Simulation summary

## clean Si(001)-(2×1) surface, neutral Te atom on Si's site, 2.36 nm² surface cell
r2SCAN+rVV10 results
remark: includes a rearrangement of the surface
average distance from the tellurium atom in the uppermost atomic layer to the host atoms bonded to it: 2.66 Å
⟨d(Te–host)⟩, layer 3, under a dimer row: 2.60 Å
average Te–host bond length, fourth atomic layer, beneath a dimer row: 2.80 Å